Simulation summary

crystal  symmetry  theory  result
Au₅MgZr₄  P4/mmm, No. 123  r2SCAN  formation energy per atom -0.55 eV/atom
Ca₅Ga₂Mg  I4/mcm, No. 140  r2SCAN  V_zz(Mg) -0.44 ×10²¹ V/m²; Mg-site field-gradient asymmetry parameter 0.00; magnitude of C_Q(Mg) 2.12 MHz; highest NQR transition frequency for Mg 0.635 MHz; V_zz(Ga) -4.20 ×10²¹ V/m²; Ga-site field-gradient asymmetry parameter 0.67
SrOs2F11  I4/mcm  r2SCAN  mean Os spin magnetic moment including the spin polarization it induces 2.5 μ_B
C₇H₅Cl₂NO  Cc, No. 9  r²SCAN+rVV10  elastic stiffness constant C11 16.1 GPa; elastic stiffness constant C12 10.0 GPa; elastic stiffness constant C13 10.0 GPa; elastic stiffness constant C22 31.3 GPa; elastic stiffness constant C23 8.5 GPa; elastic stiffness constant C33 17.4 GPa
C14H14BrNO5  P21  r²SCAN+rVV10  C 2p electron count per atom (filled states) 2.7; C 2p-band center vs. VBM (occupied states) -4.78 eV; H 1s electron count per atom (filled states) 0.7; H 1s-band center vs. VBM (occupied states) -5.16 eV; O 2p electron count per atom (filled states) 4.4; O 2p-band center vs. VBM (occupied states) -3.61 eV
ClCs₆Ho₂₁S₃₄  C2/m, No. 12  r²SCAN+rVV10  mean Bader atomic volume of cesium 39.2 Å³; mean Bader atomic volume of holmium 15.1 Å³; mean Bader atomic volume of sulfur 31.6 Å³; mean Bader atomic volume of chlorine 37.0 Å³
Ga₄HgMnS₈  P4̄, No. 81  r2SCAN  mean Mn spin magnetic moment including the spin polarization it induces 5 μ_B
Au₅GaSn₄  P1, No. 1  r2SCAN  g(E_F) 0.37 per eV per atom
Ba₂H₆LiNa  Fm3̄m, No. 225  r²SCAN shifted to the HSE06 gap  energy at which direct absorption first reaches 10 per micrometre 4.19 eV; linear absorption coefficient (direct transitions, 589 nm) 0.00 per μm; theoretical maximum power conversion efficiency of a 0.5 μm thick solar cell from direct absorption 1.0 %
CuGe₂P₃  Cc, No. 9  r2SCAN  elastic stiffness constant C44 50.3 GPa; elastic stiffness constant C55 51.1 GPa; elastic stiffness constant C66 65.9 GPa; elastic stiffness constant C15 15.5 GPa; elastic stiffness constant C25 -15.5 GPa; elastic stiffness constant C35 0.0 GPa
HfPd₆Zn  P4/mmm, No. 123  r2SCAN  volume per atom 15.2 Å3/atom
CoNi₂Pd  P4/mmm, No. 123  r2SCAN  average interband ε₂ between 800 and 2500 nm 52